{"compound": "BeZn₂Se₂Te (11-20)", "space_group": "P3m1, trigonal", "system": "4.0 Å thick", "method": "r²SCAN", "calculated minimum direct band gap [eV]": 3.188}
{"compound": "Cd₂HgSSe₂ (11-20)", "space_group": "P3m1, trigonal", "system": "6.4 Å thick", "method": "HISS", "calculated minimum direct band gap [eV]": 2.409}
{"compound": "θ-Al₂O₃ (100)", "system": "11.5 Å thick", "method": "revTPSS", "calculated minimum direct band gap [eV]": 4.770, "measured": "bulk Al2O3 (hR10, R-3c): band gap = 8.7 eV (ceramic, >99% purity)"}
{"compound": "CaBi₂O₆ (11-20)", "space_group": "P-31m, trigonal", "system": "5.5 Å thick", "method": "HISS", "calculated minimum direct band gap [eV]": 3.225}
{"compound": "GaAlS2Se", "space_group": "Cm", "system": "(010) surface, 9.3 Å film", "method": "HISS", "remark": "doubtful: the cells may differ in a second way, such as a distortion that only some of them made, so their differences needn't come from the stated change", "calculated minimum direct band gap [eV]": 3.702}
{"compound": "AgP3O8", "space_group": "C2/m", "system": "(110) surface, 4.1 Å film", "method": "mBEEF", "calculated minimum direct band gap [eV]": 3.744}
{"compound": "CsLuTe₂ (11-20)", "space_group": "R-3m, rhombohedral", "system": "8.8 Å thick", "method": "HSE", "calculated minimum direct band gap [eV]": 2.525}
{"compound": "Sc₃GaAlN₅ (010)", "space_group": "Imm2, orthorhombic", "system": "6.6 Å thick", "method": "r2SCAN+D3(BJ)-ATM", "calculated minimum direct band gap [eV]": 1.276}
{"compound": "IrPTe (001)", "space_group": "P2₁3, cubic", "system": "12.0 Å thick", "method": "HSE", "calculated minimum direct band gap [eV]": 0.869}
{"compound": "Mg₂CdTe₃ (010)", "space_group": "Cc, monoclinic", "system": "6.8 Å thick", "method": "HSE", "calculated minimum direct band gap [eV]": 2.916}
{"compound": "Ge₂HfTiO₆ (11-20)", "space_group": "R3m, rhombohedral", "system": "5.6 Å thick", "method": "GGA-PBEsol", "calculated minimum direct band gap [eV]": 2.898}
{"compound": "wolframite-type ScTaO4", "space_group": "P2/c", "system": "(110) surface, 3.7 Å film", "method": "GGA-PBEsol", "calculated minimum direct band gap [eV]": 3.732}